Simulation summary

solid W(C20H30Si)H2 (C20H30Si has SMILES Cc1c(C)c(C)[c-]([Si](C)(C)[c-]2c(C)c(C)c(C)c2C)c1C), P-1 phase, molecular solid, 4 formula units in each primitive cell
functional: rev-vdW-DF2
average W-C bond distance: 2.295 Å
nearest H–H distance between neighbouring molecules: 2.04 Å
closest approach of carbon and hydrogen atoms in different molecules: 2.61 Å
nearest C–C distance between neighbouring molecules: 3.55 Å

*COOH → *CO2 + *H over Cu(111)
functional: harmonic transition-state theory on RPBE//rev-vdW-DF2
decadic logarithm of the forward rate coefficient in s⁻¹ at 200 °C: 1.8
decadic logarithm of the forward rate coefficient in s⁻¹ at 300 °C: 3.8
decadic logarithm of the forward rate coefficient in s⁻¹ at 400 °C: 5.3
lg(k_rev/s⁻¹) at 300 °C, site-normalised, unit coverages: -6.7

alpha-gallium(III) oxide [R-3c], Al substituting for Ga (AlGa)
functional: r²SCAN with HSE06 band edges + a polaron self-interaction correction
zero-phonon transition energy for electron capture by the q = +1 defect: 3.89 eV
dFC (electron capture, initial charge state +1): 1.35 eV
average phonon energy for electron capture in charge state +1: 56 meV
lower bound on the electron–phonon coupling strength (Huang–Rhys S) for electron capture at defect charge +1: 24.1
classical activation energy for non-radiative electron capture by a centre of charge +1: 1.20 eV
FWHM at 300 K of the luminescence from electron capture by a centre of charge +1: 0.72 eV

amorphous Si3N4 with 4.3 NH2 and 4.3 NH per nm², reaction N-H* + Mo(NtBu)2(NMe2)2 → N-Mo(NtBu)2(NMe2)* + HNMe2 (Mo(NtBu)2(NMe2)2 = bis(tert-butylimido)bis(dimethylamido)molybdenum) at a full inhibitor layer of acetylacetone (enol) (bound by Hacac + NH2* → C5H7O2* + NH3; 3.4 per nm²), less one molecule per cell,, 1.16 nm² cell, gas at 10 Pa
functional: transition-state theory on HSE06-D3(BJ)//r²SCAN+rVV10
remark: not checked against measurements; from a constrained structure, not a true saddle; its edge-sharing tetrahedra may be unusually reactive; one patch of a glass that a learned potential made; the slab has a lower form; with estimated vibrations
log10 of the reverse rate constant in s⁻¹ at 250 °C: 9.0
decadic logarithm of the reaction probability per incident molecule at 250 °C: -34.6